Simulation summary

crystal & case & method & remark & result \\
\hline
Si vacancy near the SiO2/4H-SiC interface, with SiO2 on both polar faces & interface 1: SiO2 on the (0001) Si-polar face of 4H-SiC, site 3.2 Å into the 4H-SiC, 4 C neighbours & DFT-HSE06 & one site in one model; the defect moves or rebonds away from this site & total spin magnetisation in charge state +1 1 μ_B; d_min(C–C) across the vacancy, q = +1 1.57 Å; Hirshfeld spin on the main spin-bearing atom, C, q = +1 0.48 μ_B \\
a Si dangling bond (backed by two Si and one O) with added H near the interface of SiO2 on Si(001) (model 3) & 0.8 Å into the Si from interface 2 & DFT-HSE06 & one site in one model & total spin magnetisation in charge state 0 0.00 μ_B \\